Simulation summary

According to PBEsol, a neutral Al-on-Sb antisite in Al4PAsSb2 in Amm2 (48-atom cell) (remark: doubtful) has a total spin magnetic moment of the cell of 0.243 Bohr magnetons and a largest atomic spin magnetic moment of 0.036 Bohr magnetons.
According to PBEsol+SOC, Na at the Hf position in tetragonal SrHfO3 in I4/mcm (25% Na-doped) has a total spin magnetic moment of the cell of 2.982 Bohr magnetons, a largest atomic spin magnetic moment of 0.454 Bohr magnetons and a maximum absolute local orbital moment of 0.013 Bohr magnetons.
According to DD-RSH-CAM, a neutral N vacancy defect in K2NaAg3C6N6 in P-31m (supercell of 36 atoms) has a total spin magnetic moment of the cell of 3 Bohr magnetons.
At the r2SCAN level, Sb at the S position (next to 1 Be and 3 Zn) in BeCdZn2S4 in R3m (1 of 16 replaced) (remark: doubtful: the moment doesn't fit the electron count, so bands are partly filled on this k-mesh) shows a total spin magnetic moment of the cell of 0.778 Bohr magnetons and a largest atomic spin magnetic moment of 0.159 Bohr magnetons.
According to HLE16, S at the N position in HgCoC4N4Se4 in P1 (1 of 8 replaced) has a total spin magnetic moment of the cell of 5 Bohr magnetons and a largest atomic spin magnetic moment of 2.559 Bohr magnetons.
At the PBEsol+SOC level, As at the Se position (site 3 of 3) in Mg2CdSe3 in Cc (5.56% As-doped) shows a total spin magnetic moment of the cell of 0.988 Bohr magnetons, a largest atomic spin magnetic moment of 0.268 Bohr magnetons and a maximum absolute local orbital moment of 0.044 Bohr magnetons.
At the r2SCAN level, a neutral Au vacancy in Ba2AuO2I in R-3m (24-atom cell) shows a total spin magnetic moment of the cell of 1 Bohr magnetons and a largest atomic spin magnetic moment of 0.105 Bohr magnetons.
At the optB86b-vdW level, Au at the Cd position (site 5 of 5) in Cd5ZnSe5Te in Pmm2 (1 of 10 replaced) (remark: doubtful) shows a total spin magnetic moment of the cell of 0.350 Bohr magnetons and a largest atomic spin magnetic moment of 0.084 Bohr magnetons.
According to r2SCAN, Ga substituting for Sn in SnTiO3 in P-1 (1 in 6) has a total spin magnetic moment of the cell of 1 Bohr magnetons and a largest atomic spin magnetic moment of 0.163 Bohr magnetons.
According to r2SCAN, neutral antisite Na on the Zr sublattice in NaCuZr2F11 in P-1 (supercell of 30 atoms) (remark: doubtful) has a total spin magnetic moment of the cell of 1 Bohr magnetons and a largest atomic spin magnetic moment of 0.633 Bohr magnetons.
According to PBEsol, a neutral Fe vacancy defect (site 2 of 3) in Li4NbFe3O12 in P2 (supercell of 40 atoms) (remark: not the ground state; doubtful: the moment doesn't fit the electron count, so bands are partly filled on this k-mesh) has a total spin magnetic moment of the cell of 17.66 Bohr magnetons and a largest atomic spin magnetic moment of 2.048 Bohr magnetons.
According to r2SCAN, a neutral H vacancy (site 2 of 2) in CsH4MnO2F4 in C2/c (24-atom cell) has a total spin magnetic moment of the cell of 7 Bohr magnetons and a largest atomic spin magnetic moment of 3.670 Bohr magnetons.